Compound & Symmetry & System & Method & Lowest optical phonon at the zone centre (negative if imaginary) [cm⁻¹] \\
\hline
hexagonal-diamond Ge & P63/mmc & at 4.5 GPa & PET-MAD-S 1.6 (machine-learned potential) & 56.93 \\